DFT results

Task: estimate the optB88-vdW//rev-vdW-DF2 result for NH₂NH(ads) on PhEt/Mo(110) (PhEt coverage 1.1 nm⁻²) (1.75 nm² cell, PhEt: ethylbenzene) (remark: the same calculation in rev-vdW-DF2 missed its lab check on clean surfaces; the clean surface's cell may differ in width).
Answer: E_ads − E_ads(clean surface), positive if weaker 0.14 eV

Q: What does optB88-vdW//rev-vdW-DF2 give for NH₂ adsorbed on the (0001) face of ruthenium already covered with 1.9 cyclopentadienyl ligands per square nanometer (cell cross-section 1.59 nm^2) (remark: the same calculation in rev-vdW-DF2 missed its lab check on clean surfaces; the clean surface's cell may differ in width)?
A: The E_ads − E_ads(clean surface), positive if weaker is 0.11 eV.

Task: estimate the optB88-vdW//rev-vdW-DF2 result for adsorbed H atom on Si-precovered Ir(111), Si precoverage 15.5 × 10¹⁴ cm⁻² (cell cross-section 1.61 nm^2) (remark: the same calculation in rev-vdW-DF2 missed its lab check on clean surfaces; the clean surface's cell may differ in width).
Answer: E_ads − E_ads(clean surface), positive if weaker 0.45 eV

Task: estimate the RPBE//rev-vdW-DF2 result for RhCl(PF3)2 adsorbed on Rh(111) precovered with 6.4 Cl per nm² (1.57 nm² cell) (remark: the same calculation in rev-vdW-DF2 missed its lab check on clean surfaces; it may split as it lands).
Answer: E_ads − E_ads(clean surface), positive if weaker 1.63 eV

Q: What does rev-vdW-DF2 give for Al(CH3CH(CH2)CH3)3 adsorbed on Al/Ni-terminated NiAl(110) precovered with 7.3 CO per nm² (cell cross-section 1.64 nm^2) (remark: this method missed its lab check on clean surfaces; it may split as it lands; an adsorbed state may be short-lived; it binds differently on the clean surface)?
A: The E_ads − E_ads(clean surface), positive if weaker is 0.58 eV.

Task: estimate the optB88-vdW//rev-vdW-DF2 result for Ni(tmeda)Cl2 adsorbed on Ni/Si-terminated NiSi(111) precovered with 2.6 Si per nm² (1.54 nm² cell, tmeda: tetramethylethylenediamine) (remark: the same calculation in rev-vdW-DF2 missed its lab check on clean surfaces; an adsorbed state may be short-lived; it may split as it lands).
Answer: E_ads − E_ads(clean surface), positive if weaker 0.33 eV

Q: What does r2SCAN+rVV10//rev-vdW-DF2 give for AlH3(N(CH3)3) adsorbed on Al-terminated θ-CuAl2(001) precovered with 1.1 acac per nm² (1.83 nm² cell, acac: acetylacetonate) (remark: the same calculation in rev-vdW-DF2 missed its lab check on clean surfaces; the clean surface's cell may differ in width)?
A: The E_ads − E_ads(clean surface), positive if weaker is 0.14 eV.